formula & space group & system & theory & result \\
\hline
(010)-oriented Pd3Ag4 surface & Immm, no. 71 & 4.0 Å thick film & EAM (force field) & surface formation energy 1.23 J/m2 \\
(10-10)-oriented ZrOsAs surface & P-62m, no. 189 & 17.0 Å thick film & rev-vdW-DF2 & workfunction 3.92 eV \\
TaW2MoSe8 & Cm, no. 8 & point defect Te_Se (site 8 of 8), 12.5% Te doping & r2SCAN+D3(BJ)-ATM & DOS within ~0.4 eV of E_F 0.240 states/eV per atom \\
W5Mo3 & Pmm2, no. 25 & neutral point defect V_Mo (next to 2 Mo and 6 W), 32-site supercell & hybrid DFT (HSE06) & DOS within ~0.4 eV of E_F 0.386 states/eV per atom \\